ωB97M-V//ωB97X-D3(BJ) run on gaseous TeMe2, name: dimethyltellurium finished: weight of Te-centered 5p orbitals in the vertical-ionization hole orbital = 94 %, weight of H-centered 1s orbitals in the vertical-ionization hole orbital = 5 %, hole-orbital RMS radius (vertical ionisation) = 1.7 angstrom
ωB97M-V//ωB97X-D3(BJ) run on gaseous TeOCl, name: chlorooxotellurium finished: weight of Te-centered 5p orbitals in the vertical-ionization hole orbital = 60 %, weight of O-centered 2p orbitals in the vertical-ionization hole orbital = 30 %, weight of Cl-centered 3p orbitals in the vertical-ionization hole orbital = 8 %, hole-orbital RMS radius (vertical ionisation) = 1.7 angstrom
ωB97M-V//ωB97X-D3(BJ) run on gaseous TeH(OMe), name: hydrido(methoxo)tellurium finished: weight of Te-centered 5p orbitals in the vertical-ionization hole orbital = 92 %, weight of O-centered 2p orbitals in the vertical-ionization hole orbital = 6 %, hole-orbital RMS radius (vertical ionisation) = 1.6 angstrom
ωB97M-V//ωB97X-D3(BJ) run on gaseous TeMe(vinyl), name: methyl(vinyl)tellurium finished: weight of Te-centered 5p orbitals in the vertical-ionization hole orbital = 82 %, weight of C-centered 2p orbitals in the vertical-ionization hole orbital = 15 %, hole-orbital RMS radius (vertical ionisation) = 1.9 angstrom
ωB97M-V//ωB97X-D3(BJ) run on gaseous TeCl3, name: tellurium trichloride finished: weight of Te-centered 5p orbitals in the vertical-ionization hole orbital = 54 %, weight of Cl-centered 3p orbitals in the vertical-ionization hole orbital = 42 %, hole-orbital RMS radius (vertical ionisation) = 2.0 angstrom
ωB97M-V//ωB97X-D3(BJ) run on gaseous TeH(SiMe3), name: hydrido(trimethylsilyl)tellurium finished: weight of Te-centered 5p orbitals in the vertical-ionization hole orbital = 94 %, hole-orbital RMS radius (vertical ionisation) = 1.7 angstrom
ωB97M-V//ωB97X-D3(BJ) run on gaseous Te(SiH3), name: (silyl)tellurium finished: weight of Te-centered 5p orbitals in the vertical-ionization hole orbital = 94 %, weight of H-centered 1s orbitals in the vertical-ionization hole orbital = 5 %, hole-orbital RMS radius (vertical ionisation) = 1.7 angstrom
ωB97M-V//ωB97X-D3(BJ) run on gaseous Te(iPr)2, name: diisopropyltellurium finished: weight of Te-centered 5p orbitals in the vertical-ionization hole orbital = 95 %, hole-orbital RMS radius (vertical ionisation) = 1.7 angstrom
ωB97M-V//ωB97X-D3(BJ) run on gaseous Te(CF3), name: (trifluoromethyl)tellurium finished: weight of Te-centered 5p orbitals in the vertical-ionization hole orbital = 96 %, hole-orbital RMS radius (vertical ionisation) = 1.6 angstrom
ωB97M-V//ωB97X-D3(BJ) run on gaseous TeEtF, name: ethylfluorotellurium finished: weight of Te-centered 5p orbitals in the vertical-ionization hole orbital = 90 %, weight of F-centered 2p orbitals in the vertical-ionization hole orbital = 6 %, hole-orbital RMS radius (vertical ionisation) = 1.6 angstrom
ωB97M-V//ωB97X-D3(BJ) run on gaseous TeH(SMe), name: hydrido(methanethiolato)tellurium finished: weight of Te-centered 5p orbitals in the vertical-ionization hole orbital = 92 %, hole-orbital RMS radius (vertical ionisation) = 1.7 angstrom
ωB97M-V//ωB97X-D3(BJ) run on gaseous Te(NHMe)2, name: bis(methylamido)tellurium finished: weight of Te-centered 5p orbitals in the vertical-ionization hole orbital = 95 %, hole-orbital RMS radius (vertical ionisation) = 1.6 angstrom